Calculated properties

amorphous In-Ga-Zn oxide (In:Ga:Zn = 3:2:1), In atom (bonded to 5 O; 3.94 Å from the defect) at an O vacancy (charge +2; the missing O was bonded to 1 In and 2 Ga; nearest metals Ga at 1.7 Å, In at 2.3 Å, Ga at 2.9 Å, Ga at 3.0 Å and In at 3.5 Å) | r²SCAN (remark: such values missed their lab check, which had only other elements; a learned potential made the glass) | ¹¹⁵In NMR quadrupolar coupling parameter C_Q: -177 MHz | asymmetry ηQ of the quadrupole coupling tensor: 0.74
OH adsorbed on GaN(10-10) whose surface Ga and N atoms each bind a single F and a single H, respectively, coverage 1.01 × 10¹⁴ cm⁻², molecular state | ωB97M-V//r²SCAN+rVV10 (remark: not checked against measurements; a bond of the surface opens) | ΔE_ads (negative means binding): -0.49 eV
nitrogen vacancy (V_N) in the vicinity of the Si2N2O/Si(001) interface, depth in Si = 0.2 Å, relative to interface 1 | TASK (remark: one site in one model; shallow levels aren't counted; the defect moves or rebonds away from this site) | charge state of lowest formation energy with EF at the silicon valence band edge: 1 e | charge state of lowest formation energy at the Si conduction band minimum: -1 e
cubic ordered Mg0.125Zn0.875Se in F-43m, molybdenum on the zinc site, ordered compound, not a random alloy, Wyckoff site 4b, 4 × Se at d_avg = 2.47 Å | HSE06 | highest stable charge state: 2 e
Si on C's site near the interface of nitrided SiO2 on the polar faces of 4H-SiC, 5.8 Å into the 4H-SiC from interface 2, the C face, (000-1), of 4H-SiC against nitrided SiO2, at a site bonded to 4 Si | r²SCAN (remark: one site in one model; one charge is only metastable; the same calculation in HSE06 missed its lab check) | Et − Ev (+2/+1), 4H-SiC: -0.32 eV
a shorted capacitor of polar (Pca21) Hf0.5Zr0.5O2 (001) between W(110) electrodes, 8 cation planes thick, ordered alloy, bcc W strained to fit the film, abrupt single-domain model, polarization counted from cubic fluorite, with Mo in place of the metal of the electrode's first plane at its top interface, polarized toward the top interface | LDA on r²SCAN+rVV10 geometries (remark: not checked against measurements) | n-type barrier-height shift at the top interface compared with the unmodified one: -0.37 eV
otherwise H-covered Si(110), band of the wag of SiH2 bonded to Cl and Ge (one mode per cell) at the reacting site after the step SiH2Cl2(g) → SiH2Cl* + Cl* (at two bonded surface atoms (bare Si and bare Ge)), 1.3 nm² cell | r²SCAN+rVV10 (remark: the product may have lower forms) | ν̃_harm: 807 cm^-1 | harmonic wavenumber ν̃ of the deuterated analogue (D instead of H): 601 cm^-1
β-Ga2O3, lead on the gallium site, direction-averaged, octahedral Ga position, defect charge +1, carrier scattering of phonons omitted | HSE06 (partly with r²SCAN force constants) + T-matrix and Boltzmann transport (remark: the same calculation in r2SCAN missed its lab check on dopants that give free carriers; the defect's scattering is probably a little low) | critical defect density nc for a 10% loss of lattice thermal conductivity (LTC) at 300 K: 3e+19 cm^-3 | critical defect density nc for a 50% loss of lattice thermal conductivity (LTC) at 300 K: 6.7e+20 cm^-3
O vacancy with 2 N in place of 2 O beside it near the interface of orthorhombic HfO2(100) on amorphous SiO2, 0.7 Å from interface 1, on the orthorhombic HfO2 side | HISS (remark: one site in one model; shallow levels aren't counted; involves a charge at which two N have bonded as N2 or its anion; the defect moves or rebonds away from this site; includes a wider rearrangement of the stack; its depth differs with its charge) | lowest-formation-energy charge state at the VBM of orthorhombic HfO2: 6 e | most stable charge state for EF at the conduction band minimum of orthorhombic HfO2: -2 e
orthorhombic titanium silicide (TiSi2) in Fddd, rhodium diffusion via vacancies, Rh substituting for Si with an Si vacancy as the initial state, lowest-energy solute-vacancy complex placing Rh on an Ti site, a < b < c setting | r²SCAN | rhodium Bader net charge in the minimum-energy state: -1.07 e | magnetic moment of Rh in the lowest-energy state: 0 μB | defect-induced volume change upon relaxation, lowest-energy state: -2.0 Å^3 | minimum Rh-Si distance in the ground state: 2.42 Å | minimum Rh-Ti distance in the ground state: 2.64 Å
orthorhombic Si2N2O in Cmc2_1, scandium on the silicon site, charge -1, atom: O with 1 Si at 1.59 Å and 1 Sc at 1.91 Å, 1.9 Å from the defect | PBEsol ΔSCF on r²SCAN geometries (remark: such values missed their lab check) | O 1s core-electron binding energy shift (ΔCEBE) relative to the pristine lattice: -2.17 eV
the reaction Cu(dmap)2* → Cu(CH3N(CH3)CH2CH(CH2)O)(dmap)* + H* on Al-terminated θ-CuAl2(001) precovered with 2.7 CH3CH(CH2)CH3 per nm², 1.83 nm² cell, dmap: 1-dimethylamino-2-propoxide | rev-vdW-DF2 (remark: this method missed its lab check on clean surfaces' barriers; the surface itself rearranges; the layer rearranges into a higher form than its reference, and a lower one may exist; the search may have missed a lower arrangement of the layer) | activation energy from the adsorbed reactant: 1.77 eV
hydroxylated α-quartz SiO2(0001) (9.7 geminal OH/nm²), Si atom (bonded to 2 Cl, and to O of the surface) of intact adsorbed SiCl2, θ = 0.70 nm⁻² | r²SCAN ΔSCF on r²SCAN+rVV10 geometries (remark: not checked against measurements) | ΔBE(Si 2p3/2) vs. gas-phase SiCl2 (reference Si bonded to 2 Cl): -1.58 eV | initial-state contribution to the silicon 2p3/2 chemical shift from silicon with 2 bonded chlorine neighbours in SiCl2 vapour: -0.65 eV | screening term in ΔEB(Si 2p3/2) relative to Si bound to 2 Cl in SiCl2(g): -0.93 eV
SiC in P63mc, P on Si's site at the Si core of the basal 90° Shockley partial, 4H polytype, Burgers vector 1/3⟨1-100⟩, line along ⟨11-20⟩, glide plane (0001), core structure: glide set, with the single-period reconstruction, one defect per 12.3 Å of line | r²SCAN (remark: not checked against measurements) | charge transition level ε(+1/0) at the dislocation core, relative to the bulk VBM: 1.41 eV | charge transition level ε(0/-1) at the dislocation core, relative to the bulk VBM: 1.66 eV
gas-phase dissociative electron attachment e⁻ + RuH(iPr-amd)(CO)2 → RuH(CO)2 + iPr-amd⁻, iPr-amd: N,N'-diisopropylacetamidinato | B2GP-PLYP-D3(BJ)//ωB97X-D3(BJ) (remark: not checked against measurements) | minimum energy thermochemically required for the reaction at 0 K: 2.71 eV
amorphous In-Ga-O with In:Ga = 3:1, Ga atom (bonded to 4 O; 3.92 Å from the defect) at an O vacancy (charge 0; the missing O was bonded to 3 In; nearest metals In at 1.6 Å, In at 2.2 Å, In at 2.6 Å, In at 2.8 Å and Ga at 3.0 Å) | r²SCAN (remark: not checked against measurements; a learned potential made the glass; with the core hole its sign may differ) | initial-state Ga 1s binding energy relative to the average for gallium in the defect-free film: 0.02 eV | initial-state Ga 1s core-level binding energy shift relative to the same atom in the defect-free structure: 0.06 eV
transition state of the gas-phase ligand metathesis of WO2Cl2 with SiH2I2 yielding WO2ClI and SiH2ClI, singlet PES | ωB97X-D3(BJ) | W-Cl distance (breaking bond): 2.57 Å | MBO(W–Cl) for the breaking bond: 0.47 | Si-I distance (breaking bond): 2.71 Å | MBO(Si–I) for the breaking bond: 0.64 | d(W–I) of the forming bond: 2.72 Å | Mayer bond order of the incipient W···I bond: 0.71
La on Ti's site in a stack of amorphous HfO2 between TiN(001) electrodes, 0.7 Å from the outermost atomic plane of the electrode at interface 1, coordinated by 5 N and 1 O, 8.6×10¹³ cm⁻² | r²SCAN (remark: one site in one model; not checked against measurements) | E^f(EF = EF,electrode) with μ_La from dhcp La and μ_Ti from hcp Ti: 1.84 eV
one nitrogen atom introduced into the amorphous Ta50Si20N30 structure, in one cell, at the highest saddle of the easiest endless path, with nearby atoms Si 1.70, Si 1.78, Ta 2.11, Ta 2.19 Å away, without zero-point energy | RPBE on rescaled r²SCAN geometries (remark: not checked against measurements; the glass itself settled at a site, which makes this unsure; exchange with the host's own atoms wasn't searched, and may be easier; for H in metallic glasses such barriers are mostly above the measured ones; a learned potential made the glass) | activation energy for diffusion: 2.29 eV
amorphous Ga-Zn oxide (Ga:Zn = 2:1), O atom (bonded to 3 Ga; 2.98 Å from the defect) at an O vacancy (charge +2; the missing O was bonded to 3 Ga; nearest metals Ga at 2.0 Å, Ga at 2.5 Å, Ga at 3.1 Å, Ga at 3.5 Å and Ga at 3.5 Å) | r²SCAN (remark: not checked against measurements; a learned potential made the glass; without the cell's charged background, about 0.2 eV higher per unit of positive charge; with the core hole its sign may differ) | initial-state O 1s binding energy relative to the average for oxygen in the defect-free film: 0.58 eV | initial-state O 1s core-level binding energy shift relative to the same atom in the defect-free structure: -0.11 eV
hydroxylated α-Al2O3(0001) surface with 15.3 bridging OH groups per nm², band of the bend of OH bonded to two Al (mixed with the rock of CH3 bonded to Si; the lower in wavenumber of 2 such; 3 modes per cell) at the reacting site before the step O-SiMe3* + ZnEt2 → O-ZnEt* + SiMe3Et (earlier: SiMe3(NMe2) binds at O-H and loses NMe2 as HNMe2), A_cell = 1.4 nm² | PBEsol (remark: not checked against measurements) | integrated IR absorption intensity per cell, polarised along the surface normal: 23 km/mol
low-density amorphous InGaZnO4 (5.24 g/cm³), O atom (bonded to 1 In, 1 Ga and 2 Zn; 3.93 Å from the defect) at interstitial H (charge +1; as a hydroxyl; nearest metals Zn at 2.5 Å, Zn at 2.6 Å, Ga at 3.3 Å, Zn at 3.4 Å and In at 3.4 Å) | r²SCAN (remark: such values missed their lab check; a learned potential made the glass; includes a lasting rearrangement of the glass; the sign means little, as η is near 1) | electric quadrupole coupling constant C_Q of the O-17 nucleus: -3.16 MHz | asymmetry ηQ of the quadrupole coupling tensor: 0.98
thermal ALD of RuAl on Al/Ru-terminated RuAl(110) from RuCl4, then AlH(CH3)2, doses: 10 Pa for 2 s then 100 Pa for 10 s, with 5 s purges | a mean-field microkinetic model on r²SCAN+rVV10//rev-vdW-DF2 (worse than guessing on published processes) (remark: this model missed its lab check; growth from the precursor alone may be false; some by-products' volatility is assumed; the precursor may be bound too weakly, as this method favours another spin; saturation is unsure, as dense layers rebuild the surface; the slab's lower magnetic state isn't used; no growth of RuAl, with solid C favoured; that may be false, as this functional puts deposition too far uphill; the outcome rests on a by-product's vapour pressure, which is very unsure) | net GPC (Al, 400 °C): 0.00 atoms/nm² | net GPC (Ru, 400 °C): 0.00 atoms/nm²
amorphous In-Zn-O with In:Zn = 1:5, O atom (bonded to 4 Zn; 3.19 Å from the defect) at interstitial H (charge +1; as a hydroxyl; nearest metals Zn at 2.3 Å, Zn at 2.4 Å, Zn at 2.8 Å, Zn at 2.8 Å and Zn at 2.8 Å) | HSE06 on r²SCAN geometries (remark: such values missed their lab check; a learned potential made the glass) | electric quadrupole coupling constant C_Q of the O-17 nucleus: 2.25 MHz
clean InN(000-1) surface with indium adatoms in a (2×2) arrangement, reaction N2H4(g) → NH2* + NH2* (dissociative adsorption; NH2 goes to the In adatom and NH2 to the N rest atom) at an adatom and the nearest rest atom (bare In and bare N), lateral cell area of 1.30 nm² | HSE06-D3(BJ)//r²SCAN+rVV10 (remark: not checked against measurements) | adsorption energy prior to reaction, negative for binding: -1.54 eV | reaction energy relative to the separated reactants: -2.55 eV
monoclinic (P21/c) Hf0.5Zr0.5O2 with Mg on 3.12% of the cation sites and Ta on 6.25% of the cation sites, stress-free, one quasi-random Zr15Hf14Ta2MgO64 cell | HSE06 on r²SCAN+rVV10 geometries (remark: not checked against measurements) | relative energy with respect to the ferroelectric Pca2_1 phase: -64.6 meV per formula unit
SiCl4 adsorbed on Si-terminated tetragonal MoSi2(112) precovered with 3.6 (Cp) per nm², 1.65 nm² cell | r²SCAN+rVV10//rev-vdW-DF2 (remark: the same calculation in rev-vdW-DF2 missed its lab check on clean surfaces; the search may have missed a lower arrangement of the layer; the clean surface's cell may differ in width) | change in adsorbate binding energy from the clean surface (positive = weakened, negative = strengthened): 0.03 eV
ordered Hf0.5Zr0.5O2 in Pc, magnesium–titanium complex (Mg_Hf–Ti_Hf), polar orthorhombic phase, Hf and Zr in alternate (001) planes, charge -1, spin 1/2, about C1 symmetry, nucleus: O with 1 Mg at 2.10 Å, 1 Hf at 2.28 Å and 1 Zr at 2.29 Å, with the most spin | HSE06 (remark: this charge is never the stable one) | oxygen-17 hyperfine interaction tensor eigenvalue closest to zero: 79.9 MHz | ¹⁷O HFC principal value Aii (second largest in magnitude): 81.2 MHz | ¹⁷O A-tensor eigenvalue of largest magnitude: -304 MHz | core spin-polarisation contribution to A_iso(¹⁷O): 109 MHz
amorphous In-Zn-O with In:Zn = 2:1, In atom (neighbours O at 2.10, 2.12, 2.17 and 2.32 Å; H at 1.77 Å; nearest metal In at 2.98 Å; 1.77 Å from the defect) at an O vacancy with one H 2.8 Å away (charge -1; as H on metal; the missing O was bonded to 3 In; the metals nearest to the vacant site are In at 1.4 Å, Zn at 2.0 Å, Zn at 2.4 Å, In at 2.5 Å and Zn at 3.2 Å) | HSE06 on r²SCAN geometries (remark: such values missed their lab check, which had only other elements; a learned potential made the glass; the structure isn't a minimum in HSE06; it may ionize in a larger cell; metals trap two of the electrons, and in HSE06 such forms are almost never as stable as charge +1) | ¹¹⁵In NMR quadrupolar coupling parameter C_Q: -362 MHz | asymmetry ηQ of the quadrupole coupling tensor: 0.04
clean Mo(110) surface after addition of 4.8 F/nm², recoil ejection of F from the surface, momentum imparted along the outward normal to the topmost atom, F, held to the surface by 3 F-Mo bonds, 0.84 nm² surface cell at 0 K | r²SCAN molecular dynamics (remark: this method missed its lab check on differences between elements' cohesive energies; the fragment may still share charge with the slab where its flight was stopped) | recoil ejection threshold: 5.45 eV | threshold recoil energy normalized to the frozen-atom removal energy: 1.03
bare RuO2(110), etch step NF3(g) → F (on 1 Ru) + NF2 (on 1 Ru) (NF3 breaking its N-F bond), 1.18 nm² cell | r²SCAN+rVV10 (remark: not checked against measurements; r2SCAN+rVV10's magnetism here may be an artefact) | pre-reaction adsorption energy, negative for a bound state: -0.82 eV | reaction energy from the separated reactants to the product: -2.82 eV
perovskite SrZrO3 with 1 Zn for Zr and 2 Ta for Zr in 8 formula units, lowest arrangement found, stress-free, space group P-1, pseudocubic axes a ≤ b ≤ c | PBEsol on r²SCAN+rVV10 geometries (remark: not checked against measurements) | average BEC of O along a: -2.78 e | average O Born charge Z* parallel to b: -2.76 e | average Born effective charge of O along the c axis: -2.77 e